Pt₈Fe [#139], (100)-oriented surface, film 8.3 angstroms in thickness
functional: MACE-MPA-0 (machine-learned potential)
E_surf: 2.10 J/m2

ordered Ba₀.₈Ca₀.₂F₂ [#87], (101)-oriented surface, film 10.2 angstroms in thickness
functional: PBEsol
E_surf: 0.53 J/m2

Co2AuCuSn4 [P-3m1], (10-10) surface, 10.5 Å film
functional: r2SCAN
E_surf: 1.09 J/m2

ScSbTe [I4/mmm], (100) surface, 10.3 Å film
functional: PBEsol
E_surf: 0.74 J/m2

In₃AuCo [#156], (112̄0)-oriented surface, film 9.0 angstroms in thickness
functional: r2SCAN
E_surf: 0.87 J/m2

BiCs₂F₆ [#225], (111)-oriented surface, film 10.7 angstroms in thickness
functional: SevenNet-0 (machine-learned potential)
E_surf: 0.04 J/m2

GaAsO₄ (gallium orthoarsenate) [#20], (110)-oriented surface, film 5.0 angstroms in thickness
functional: HSE06
E_surf: 0.46 J/m2

Pd₃Pt [#187], (112̄0)-oriented surface, film 4.1 angstroms in thickness
functional: HSEsol
remark: doubtful: it includes the strain energy of another functional's geometry
E_surf: 1.94 J/m2

Al₆Pd₅ [#12], (010)-oriented surface, film 12.6 angstroms in thickness
functional: HSE06
remark: doubtful: it includes the strain energy of another functional's geometry
E_surf: 1.33 J/m2

AlGaNAs [#17], (110)-oriented surface, film 3.6 angstroms in thickness
functional: HSE06
remark: doubtful: it includes the strain energy of another functional's geometry
E_surf: 0.14 J/m2

InTeS [Cmcm], (010) surface, 13.8 Å film
functional: HSE06
remark: doubtful: it includes the strain energy of another functional's geometry
E_surf: 0.60 J/m2

delafossite ScCuO2 [R-3m], (11-20) surface, 8.0 Å film
functional: LDA
remark: doubtful: it includes the strain energy of another functional's geometry
E_surf: 1.38 J/m2

TiRh3 [Pm-3m], (111) surface, 11.0 Å film
functional: LDA
remark: doubtful: it includes the strain energy of another functional's geometry
E_surf: 2.62 J/m2

SrTa₂O₆ (strontium metatantalate) [#162], (112̄0)-oriented surface, film 7.9 angstroms in thickness
functional: PBEsol
E_surf: 0.99 J/m2

wurtzite cadmium telluride [#186], (101̄0)-oriented surface, film 11.9 angstroms in thickness
functional: PET-OMat-S (machine-learned potential)
E_surf: 0.17 J/m2

MoSi2-type Al₂Os, (001)-oriented surface, film 16.6 angstroms in thickness
functional: rSCAN
E_surf: 2.10 J/m2

SnIr₂Sc₃ [#123], (110)-oriented surface, film 8.8 angstroms in thickness
functional: HISS+SOC
remark: doubtful: it includes the strain energy of another functional's geometry
E_surf: 1.67 J/m2

SnNi₂Ti₂ [#136], (100)-oriented surface, film 10.1 angstroms in thickness
functional: MACE-MPA-0 (machine-learned potential)
E_surf: 1.72 J/m2

Ag₂Pt [#164], (101̄1)-oriented surface, film 6.9 angstroms in thickness
functional: r2SCAN+SOC
remark: doubtful: it includes the strain energy of another functional's geometry
E_surf: 1.49 J/m2

ordered Hf₀.₅Ti₀.₅N [#12], (100)-oriented surface, film 13.9 angstroms in thickness
functional: PBEsol
E_surf: 2.91 J/m2

UBC (uranium borocarbide) [#63], (100)-oriented surface, film 9.0 angstroms in thickness
functional: r2SCAN
E_surf: 2.82 J/m2

MgIrP [Pnma], (100) surface, 12.7 Å film
functional: r2SCAN
E_surf: 1.34 J/m2

Al₅Ni₂Ta [#139], (100)-oriented surface, film 9.8 angstroms in thickness
functional: SG4
remark: doubtful: it includes the strain energy of another functional's geometry
E_surf: 1.98 J/m2

Pd₃W [#139], (100)-oriented surface, film 5.8 angstroms in thickness
functional: r2SCAN
E_surf: 2.34 J/m2